bare Cu(111) vs. a-SiO2 (4.1 OH/nm²), initial uptake of triethylaluminium with no inhibitor, precursor pressure of 10 Pa
functional: transition-state theory on r2SCAN+rVV10 (no better than guessing on published processes)
remark: this method missed its lab check on sticking probabilities; first steps on ideal surfaces, not a film's selectivity; one patch of a glass that a learned potential made; the slab has a lower form; this approach missed its lab check on selectivity; uptake on Cu(111) may be too high
log10 of the uptake rate ratio of Cu(111) to SiO2 at 150 °C: 0.0
log10 of the uptake rate ratio of Cu(111) to SiO2 at 250 °C: -0.1
log10 of the uptake rate ratio of Cu(111) to SiO2 at 350 °C: -0.5